Simulation summary

Ag_W substitutional defect in amorphous Ru₄₆W₂₈N₂₆, mean over sites
functional: r²SCAN
remark: not checked against measurements; a learned potential made the glass; some hops end in hardly any well; only 2 sites gave a value; sites were chosen for an easy hop of the host's atom
activation barrier for a jump into an adjacent vacant W site: 0.93 eV
activation energy offset from tungsten self-diffusion by vacancy hopping (migration energy difference minus vacancy binding energy): -0.12 eV

Bi on W's site in amorphous W36Si14N50, mean over sites
functional: RPBE on r²SCAN geometries
remark: not checked against measurements; a learned potential made the glass; some hops don't start from their lowest state; sites were chosen for an easy hop of the host's atom
activation barrier for a jump into an adjacent vacant W site: 0.85 eV

Na on W's site in amorphous W50Si20N30, mean over sites
functional: RPBE on r²SCAN geometries
remark: not checked against measurements; a learned potential made the glass; only 1 site gave a value; sites were chosen for an easy hop of the host's atom
activation barrier for a jump into an adjacent vacant W site: 0.72 eV